Computed values

1. DEA reaction of an isolated Ga(SiH3) molecule yielding Ga⁻ and neutral SiH3: B2GP-PLYP-D3(BJ)//ωB97X-D3(BJ) (remark: not checked against measurements; an atom's spin-orbit lowering may be too small) thermochemical threshold energy at 0 K 2.09 eV
2. gas-phase ion-pair formation e⁻ + PdCp(OH) → Pd(OH)⁻ + Cp⁺ + e⁻: ωB97M-V//ωB97X-D3(BJ) (remark: not checked against measurements; a ground state's spin is unsure) thermochemical threshold energy at 0 K 9.18 eV
3. gas-phase dissociative electron capture by [AlF3]2 to give AlF3 and the AlF3⁻ anion: B2GP-PLYP-D3(BJ)//ωB97X-D3(BJ) (remark: not checked against measurements) thermochemical threshold energy at 0 K 1.18 eV
4. dissociative electron capture by gaseous RhH(OAc)2 to give Rh(OAc)2⁻ and atomic hydrogen: ωB97M-V//ωB97X-D3(BJ) (remark: not checked against measurements) thermochemical threshold energy at 0 K 0.80 eV
5. dissociative electron attachment to gas-phase AlH(SiH3) yielding H⁻ and Al(SiH3): PBE0-D3(BJ)//ωB97X-D3(BJ) (remark: not checked against measurements) thermochemical threshold energy at 0 K 1.62 eV
6. DEA reaction of an isolated Ti(NH3) molecule yielding Ti⁻ and neutral NH3: PBE0-D3(BJ)//ωB97X-D3(BJ) (remark: not checked against measurements) thermochemical threshold energy at 0 K 0.40 eV
7. gas-phase dissociative electron attachment e⁻ + CH2=C=O → CHCO + H⁻, parent molecule: ketene: CCSD(T)//ωB97X-D3(BJ) (remark: not checked against measurements) thermochemical threshold energy at 0 K 3.79 eV
8. the gas-phase dissociative electron attachment e⁻ + InEt3 → InEt2 + C2H5⁻: r²SCAN-D4//ωB97X-D3(BJ) (remark: not checked against measurements) thermochemical threshold energy at 0 K 2.56 eV
9. the gas-phase dissociative electron attachment e⁻ + MgMe(NH2) → MgMe + NH2⁻: B2GP-PLYP-D3(BJ)//ωB97X-D3(BJ) (remark: not checked against measurements) thermochemical threshold energy at 0 K 2.92 eV
10. gas-phase dissociative ionization e⁻ + Co(NH2)(chd) → Co(chd) + NH2⁺ + 2 e⁻, chd: 1,3-cyclohexadiene: B2GP-PLYP-D3(BJ)//ωB97X-D3(BJ) (remark: not checked against measurements; a ground state's spin is unsure; spin-contaminated) thermochemical threshold energy at 0 K 14.60 eV
11. gas-phase dissociative ionization e⁻ + SnMe3(SiMe3) → SnMe3 + SiMe3⁺ + 2 e⁻: r²SCAN-D4//ωB97X-D3(BJ) (remark: not checked against measurements) thermochemical threshold energy at 0 K 8.99 eV
12. the gas-phase dissociative ionization e⁻ + TiS → Ti⁺ + S + 2 e⁻: B2GP-PLYP-D3(BJ)//ωB97X-D3(BJ) (remark: not checked against measurements) thermochemical threshold energy at 0 K 11.33 eV
13. dissociative electron capture by gaseous TiBr2 to give TiBr⁻ and atomic bromine: B2GP-PLYP-D3(BJ)//ωB97X-D3(BJ) (remark: not checked against measurements) thermochemical threshold energy at 0 K 3.24 eV
14. gas-phase ion-pair formation e⁻ + GeCl3(StBu) → GeCl2(StBu)⁺ + Cl⁻ + e⁻: PBE0-D3(BJ)//ωB97X-D3(BJ) (remark: not checked against measurements) thermochemical threshold energy at 0 K 7.54 eV
15. the gas-phase dissociative electron attachment e⁻ + GaCl2I → GaClI + Cl⁻: CCSD(T)//ωB97X-D3(BJ) (remark: not checked against measurements) thermochemical threshold energy at 0 K 0.55 eV
16. gas-phase dissociative electron attachment e⁻ + HfCl4(NHMe2) → HfCl4⁻ + HNMe2: ωB97M-V//ωB97X-D3(BJ) (remark: not checked against measurements) thermochemical threshold energy at 0 K -0.02 eV
17. gas-phase electron-impact dissociative ionization InCl(OH) + e⁻ → OH⁺ + InCl + 2e⁻: CCSD(T)//ωB97X-D3(BJ) (remark: not checked against measurements) thermochemical threshold energy at 0 K 14.51 eV
18. the gas-phase ion-pair formation e⁻ + GaMe(dmae) → Ga(dmae)⁺ + CH3⁻ + e⁻, dmae: 2-dimethylaminoethoxo: PBE0-D3(BJ)//ωB97X-D3(BJ) (remark: not checked against measurements) thermochemical threshold energy at 0 K 8.61 eV
19. gas-phase ion-pair formation e⁻ + Si(NMe2)(OEt) → Si(OEt)⁺ + NMe2⁻ + e⁻: B2GP-PLYP-D3(BJ)//ωB97X-D3(BJ) (remark: not checked against measurements) thermochemical threshold energy at 0 K 9.52 eV
20. the gas-phase dissociative electron attachment e⁻ + NsBu2 → CH3CHNCH(CH3)CH2CH3 + C2H5⁻, parent molecule: di-sec-butylaminyl radical: ωB97M-V//ωB97X-D3(BJ) (remark: not checked against measurements) thermochemical threshold energy at 0 K 1.01 eV
21. the gas-phase dissociative electron attachment e⁻ + AlMe2(NHMe) → AlMe2⁻ + NHMe: B2GP-PLYP-D3(BJ)//ωB97X-D3(BJ) (remark: not checked against measurements) thermochemical threshold energy at 0 K 3.53 eV
22. the gas-phase ion-pair formation e⁻ + Al(SiMe3)Cl → Al(SiMe3)⁺ + Cl⁻ + e⁻: B2GP-PLYP-D3(BJ)//ωB97X-D3(BJ) (remark: not checked against measurements) thermochemical threshold energy at 0 K 6.96 eV
23. gas-phase dissociative ionization e⁻ + InBr3(PMe3) → InBr3⁺ + PMe3 + 2 e⁻: B2GP-PLYP-D3(BJ)//ωB97X-D3(BJ) (remark: not checked against measurements) thermochemical threshold energy at 0 K 11.72 eV
24. the gas-phase dissociative ionization e⁻ + TiCl4(OMe2) → TiCl4 + Me2O⁺ + 2 e⁻: PBE0-D3(BJ)//ωB97X-D3(BJ) (remark: not checked against measurements) thermochemical threshold energy at 0 K 9.95 eV
25. polar dissociation of an isolated CuCl(PF3) molecule to Cu(PF3)⁺ and Cl⁻ by electron impact: PBE0-D3(BJ)//ωB97X-D3(BJ) (remark: not checked against measurements) thermochemical threshold energy at 0 K 7.88 eV
26. dissociative electron capture by gaseous SnOI2 to give SnOI⁻ and atomic iodine: r²SCAN-D4//ωB97X-D3(BJ) (remark: not checked against measurements) thermochemical threshold energy at 0 K -1.41 eV
27. the gas-phase dissociative electron attachment e⁻ + InMe2(StBu) → InMe2 + StBu⁻: ωB97M-V//ωB97X-D3(BJ) (remark: not checked against measurements) thermochemical threshold energy at 0 K 1.18 eV
28. gas-phase dissociative electron attachment e⁻ + BCl2(OPh) → BCl2⁻ + OPh: r²SCAN-D4//ωB97X-D3(BJ) (remark: not checked against measurements) thermochemical threshold energy at 0 K 3.49 eV
29. the gas-phase dissociative ionization e⁻ + SnMe3(NHMe) → SnMe2(NHMe) + CH3⁺ + 2 e⁻: r²SCAN-D4//ωB97X-D3(BJ) (remark: not checked against measurements) thermochemical threshold energy at 0 K 12.64 eV
30. gas-phase dissociative electron attachment e⁻ + Pt(MeCp) → Pt + MeCp⁻: PBE0-D3(BJ)//ωB97X-D3(BJ) (remark: not checked against measurements; a ground state's spin is unsure) thermochemical threshold energy at 0 K 1.08 eV
31. gas-phase dissociative ionization e⁻ + GeH(NMe2) → Ge(NMe2)⁺ + H + 2 e⁻: CCSD(T)//ωB97X-D3(BJ) (remark: not checked against measurements) thermochemical threshold energy at 0 K 9.41 eV
32. polar dissociation of an isolated BCl3(NH3) molecule to BCl2(NH3)⁺ and Cl⁻ by electron impact: B2GP-PLYP-D3(BJ)//ωB97X-D3(BJ) (remark: not checked against measurements) thermochemical threshold energy at 0 K 6.94 eV